First-principles data

With r2SCAN with HSE06 band edges, we obtain for the point defect Ti$_{Ta}$ in TaHoO$_4$ in C2/c, no. 15 (in the growth limit that most favours this defect) a formation energy with Fermi level at valence band top (charge +1) of 0.91 eV, a formation energy with Fermi level at valence band top (charge 0) of 1.52 eV, a formation energy with Fermi level at valence band top (charge -1) of 2.63 eV and a formation energy with Fermi level at valence band top (charge -2) of 7.81 eV. Experiment gives ZnS (cubic, F-43m) an electron affinity of 3.9 eV (298 K). Calculations on the (11$\bar{2}$0) ZnS surface in P6$_3$mc, no. 186 (ZnS termination above ZnS, from the bulk band edges) with r2SCAN meta-GGA yield an electron affinity of 3.62 eV. With r2SCAN meta-GGA, we obtain for the (111) anti-bixbyite Zn$_3$N$_2$ surface (3 Zn termination above 6 Zn, 3 Zn and 6 N, from the bulk band edges) an ionization potential of 3.98 eV. Calculations on the (001) surface of Y6Ag5Au in Cmmm (ending in half a plane of Ag over 3 Y) with r2SCAN meta-GGA yield a tensile surface stress averaged over directions of 0.7 N/m.